Simulation summary

According to PET-OMat-S (machine-learned potential), triclinic Sc2IrNi2Pt in #2 has a volume of 15 Å³/atom.
According to r2SCAN, tetragonal ZrNbAg12Sb2 in #139 has a bulk modulus of 96 GPa.
According to revTPSS, TiSi3O8 in P2/m (+1.5% biaxial strain in the (001) plane, other dimensions held) has a hole mass (harmonic mean over directions) of 1.532 m_e, an energy relative to the unstrained cell of 7.056 meV/atom and a mean in-plane stress, positive in tension of 9.479 GPa.
At the LDA level, monoclinic Ca5Cd2 in #15 (remark: doubtful: it includes the strain energy of another functional's geometry) shows an energy of formation of -0.2 eV/atom.
At the r2SCAN level, ScAgZn6 in P4/mmm shows a density of 7.264 g/cm³, a mean distance to the nearest neighbour of 2.726 Å, a lattice constant a of 4.172 Å, a lattice constant c of 7.161 Å and a mean distance from the Sc site to its 12 nearest neighbours of 2.847 Å.
According to vdW-DF3-opt2, monoclinic Sc3CuPd in #10 has a density of states within about 0.2 eV of the Fermi level of 1.028 states/eV per atom.
According to MACE-MPA-0 (machine-learned potential), cubic MgTaCo2 in #225 (in the unit cell of MgTaRu2) has a bulk modulus of 101 GPa.
At the r2SCAN level, tetragonal CoNi2Cd in #123 shows a longitudinal speed of sound in a polycrystal of 4.979 km/s, a transverse speed of sound in a polycrystal of 2.451 km/s and an elastic Debye temperature of 350.6 K.
At the r2SCAN level, tetragonal Ti4RuCo4Ni in #123 ((001) biaxial strain, ε∥ = +1.5%, ε⊥ = 0) shows a mean distance to the nearest neighbour of 2.531 Å, a shortest distance from Ru to its first shell of neighbours of 2.662 Å and a longest distance from Ru to its first shell of neighbours of 3.060 Å.
At the r2SCAN level, rhombohedral In6AlSb7 in #160 (-0.75% [1-100] uniaxial strain) shows a computed band gap of 0.2 eV.
According to WC, HfTi3Si4 in Pmmm has a density of states within about 0.2 eV of the Fermi level of 0.575 states/eV per atom.
According to MGGAC, α-quartz GeO2 in #152 (-2% [0001] uniaxial strain) has a computed smallest direct gap of 4.848 eV. As measured, unstrained GeO2 (hexagonal, quartz type, P3121) has a band gap of 6.6 eV.